| Compound | System | Functional | Remark | 0 K thermochemical threshold energy [eV] |
|---|---|---|---|---|
| dissociative electron ionisation of an isolated ZrCl(NH₂) molecule giving neutral Zr(NH₂), Cl⁺ and 2 outgoing electrons | - | PBE0-D3(BJ)//ωB97X-D3(BJ) | not checked against measurements; a ground state's spin is unsure | 18.32 |
| dissociative electron ionisation of an isolated SeOCl molecule giving neutral SeO, Cl⁺ and 2 outgoing electrons | - | r2SCAN-D4//ωB97X-D3(BJ) | not checked against measurements | 15.43 |
| gas-phase ion-pair formation e⁻ + Si(O)MeF → SiMeF⁺ + O⁻ + e⁻ | - | ωB97M-V//ωB97X-D3(BJ) | not checked against measurements | 13.45 |
| gas-phase DEA process e⁻ + Ge(SH) → Ge + SH⁻ | - | PBE0-D3(BJ)//ωB97X-D3(BJ) | not checked against measurements; an atom's spin-orbit lowering may be too small | 1.19 |
| fragmentation of a free PI molecule into P⁺ + I⁻ by inelastic electron scattering | - | r2SCAN-D4//ωB97X-D3(BJ) | not checked against measurements | 9.95 |
| the gas-phase dissociative ionization e⁻ + c-C3F6 → C3F5⁺ (SMILES F[C]1C(F)(F)C1(F)F) (rearranged) + F + 2 e⁻ | parent molecule: hexafluorocyclopropane | PBE0-D3(BJ)//ωB97X-D3(BJ) | - | 11.44 |
| gas-phase dissociative ionization e⁻ + BMe2(OiPr) → BMe2⁺ + OiPr + 2 e⁻ | - | CCSD(T)//ωB97X-D3(BJ) | not checked against measurements | 12.05 |
| gas-phase ion-pair formation e⁻ + RhMe(CO)2 → RhMe(CO)⁻ + CO⁺ + e⁻ | - | r2SCAN-D4//ωB97X-D3(BJ) | not checked against measurements | 14.29 |
| gas-phase dissociative electron attachment e⁻ + ZnMe(StBu) → ZnMe⁻ + StBu | - | r2SCAN-D4//ωB97X-D3(BJ) | not checked against measurements | 2.68 |
| the gas-phase dissociative electron attachment e⁻ + In(hfac) → In + hfac⁻ | hfac: hexafluoroacetylacetonato | PBE0-D3(BJ)//ωB97X-D3(BJ) | not checked against measurements | 0.21 |
| gas-phase ion-pair dissociation e⁻ + ZrClBr₃ → ZrBr₃⁺ + Cl⁻ + e⁻ | - | PBE0-D3(BJ)//ωB97X-D3(BJ) | not checked against measurements | 8.95 |
| gas-phase dissociative ionization e⁻ + Ru(C2Me2)(CO)4 → Ru(C2Me2)(CO)3⁺ + CO + 2 e⁻ | C2Me2: 2-butyne | r2SCAN-D4//ωB97X-D3(BJ) | not checked against measurements | 8.53 |
| gas-phase dissociative ionization e⁻ + AlMe(acac) → Al(acac) + CH3⁺ + 2 e⁻ | acac: acetylacetonato | PBE0-D3(BJ)//ωB97X-D3(BJ) | not checked against measurements | 11.98 |
| the gas-phase dissociative electron attachment e⁻ + InCl(OH) → InCl + OH⁻ | - | ωB97M-V//ωB97X-D3(BJ) | not checked against measurements | -0.09 |
| the gas-phase dissociative electron attachment e⁻ + GeEtCl2 → GeEtCl + Cl⁻ | - | r2SCAN-D4//ωB97X-D3(BJ) | not checked against measurements | -0.66 |
| gas-phase ion-pair dissociation e⁻ + SiFCl → SiCl⁺ + F⁻ + e⁻ | - | B2GP-PLYP-D3(BJ)//ωB97X-D3(BJ) | not checked against measurements | 10.20 |
| gas-phase dissociative ionization e⁻ + AlCl(NEtMe) → Al(NEtMe) + Cl⁺ + 2 e⁻ | - | CCSD(T)//ωB97X-D3(BJ) | not checked against measurements | 16.19 |
| the gas-phase ion-pair formation e⁻ + Rh(hfac)(C2H4)2 → Rh(hfac)(C2H4)⁻ + C2H4⁺ + e⁻ | hfac: hexafluoroacetylacetonato | PBE0-D3(BJ)//ωB97X-D3(BJ) | not checked against measurements | 10.14 |
| the gas-phase ion-pair formation e⁻ + AsH2(SiMe3) → AsH(SiMe3)⁺ (rearranged) + H⁻ + e⁻ | - | ωB97M-V//ωB97X-D3(BJ) | not checked against measurements | 9.69 |
| gas-phase dissociative ionization e⁻ + MoMeCl4 → MoMeCl3 + Cl⁺ + 2 e⁻ | - | PBE0-D3(BJ)//ωB97X-D3(BJ) | not checked against measurements | 15.09 |
| gas-phase ion-pair formation e⁻ + HfMe → Hf⁺ + CH3⁻ + e⁻ | - | r2SCAN-D4//ωB97X-D3(BJ) | not checked against measurements; an atom's spin-orbit lowering may be too small | 9.57 |
| polar dissociation of an isolated SnOBr₂ molecule by electron impact to isomerized SnOBr⁺ and Br⁻ | - | PBE0-D3(BJ)//ωB97X-D3(BJ) | not checked against measurements | 7.40 |
| dissociative electron ionisation of an isolated ZrOBr₂ molecule giving neutral ZrOBr, Br⁺ and 2 outgoing electrons | - | PBE0-D3(BJ)//ωB97X-D3(BJ) | not checked against measurements | 16.12 |
| gas-phase dissociative ionization e⁻ + HfCl2(OEt) → HfCl2 + OEt⁺ (rearranged) + 2 e⁻ | - | CCSD(T)//ωB97X-D3(BJ) | not checked against measurements; spin-contaminated | 11.60 |